First-principles data

We ran r2SCAN+rVV10 on ZrCp(NMe2)3 adsorbed on bare W(110) (coverage 0.88 per nm², intact) (remark: partly dissociated, with a bond stretched by over 18%) and found that its largest Δd(C-C) on adsorption is 0.130 Å.